Computed values

## Y2ScInO [#123]
GGA-PBEsol results
mean atomic volume: 19.8 Å3/atom

## SnSi5 [#119]
GGA-PBEsol results
Hill shear modulus: 51.23 GPa
Hill Young's modulus EH: 127.2 GPa
C11: 158.3 GPa
C12: 31.67 GPa
C13: 55.67 GPa

## CrFeSe2 [#115]
r2SCAN+rVV10 results
remark: not the ground state
net magnetic moment μ: 0.87 μB per atom

## ZnSiN2 (zinc silicon nitride) [#166]
GW (G0W0 from PBEsol) results
calculated minimum direct band gap: 4.087 eV

## W2Rh2CuAl3 [#99]
rMS-RPBEl results
mean atomic volume: 14.4 Å3/atom

## GaAl5PAs5 [#156]
PET-OMAD-S (machine-learned potential) results
mean atomic volume: 22.4 Å3/atom

## SrPd2Sb [#166]
LDA+SOC results
remark: doubtful: it includes the strain energy of another functional's geometry
E_form: -0.72 eV atom⁻¹

## Cu2AlGaO4 [#164], 1 + 1 superlattice
r2SCAN meta-GGA results
calculated density: 5.724 g/cc
average nearest-neighbor distance ⟨dNN⟩: 1.882 Å
lattice parameter a: 2.908 Å
length of lattice vector c: 11.40 Å
average distance from Al to its 6 nearest neighbors: 1.926 Å
average distance from Ga to its 6 nearest neighbors: 1.972 Å

## TiGeSn2S4Se4 [#1]
rVV10 results
remark: doubtful: it relaxed to a cell whose proportions differ from the given one's by over 8%
DOS within ~0.4 eV of EF: 0.256 states/eV per atom
Hill shear modulus: 14.99 GPa
Hill Young's modulus EH: 38.87 GPa
highest zone-center phonon frequency of the computed cell: 393.7 cm⁻¹
ΔE_mix vs. Cm GeSnS2Se2 and Cm TiSnS2Se2: 0.287 meV per atom
Voigt-Reuss-Hill Poisson ratio ν_VRH: 0.297

## B7N4Sb3 [I-4m2]
GGA-PBEsol results
lowest Γ-point phonon frequency excluding acoustic modes (imaginary reported as negative): -35.49 cm⁻¹

## Li2BaSnTe2Se2 [#42]
PBEsol+SOC results
electron effective mass: 0.37 mₑ

## LiHgBr3 [#12]
rVV10 results
lowest Γ-point phonon frequency excluding acoustic modes (imaginary reported as negative): 14.39 cm⁻¹

## Mg3CdZr4Zn4 [I4mm]
GGA-PBEsol results
DOS within ~0.4 eV of EF: 0.553 states/eV per atom
highest zone-center phonon frequency of the computed cell: 268.7 cm⁻¹
ΔE_mix vs. P4/nmm MgZrZn and P4/nmm CdZrZn: -17.25 meV per atom

## Cu2ZnSiO4 [#12]
DFT-LDA results
electron effective mass: 0.54 mₑ

## La2PtPdP2 [#187]
HSE06 hybrid DFT results
remark: doubtful: it includes the strain energy of another functional's geometry
E_form: -1.56 eV atom⁻¹

## Rb4H4TeS3 [Cm]
DFT-LDA results
remark: doubtful: it includes the strain energy of another functional's geometry
E_form: -0.66 eV atom⁻¹